First-principles data

| Crystal | System | Method | Remark | Log10 of the uptake rate on Ru(0001) over that on HfO2 (150 °C) | Log10 of the uptake rate on Ru(0001) over that on HfO2 (250 °C) | Log10 of the uptake rate on Ru(0001) over that on HfO2 (350 °C) |
|---|---|---|---|---|---|---|
| bare Ru(0001) vs. a-HfO2 (6.7 OH/nm²) | initial uptake of tetrakis(dimethylamido)hafnium after the inhibitor thiophene (100 Pa; a layer with a one-molecule gap in each cell wherever it stays), precursor pressure of 10 Pa | transition-state theory on optB88-vdW//r2SCAN+rVV10 (no better than guessing on published processes) | r2SCAN+rVV10 missed its lab check on sticking probabilities; first steps on ideal surfaces, not a film's selectivity; one patch of a glass that a learned potential made; this approach missed its lab check on selectivity; uptake on Ru(0001) may be too high | -0.1 | -1.7 | -3.1 |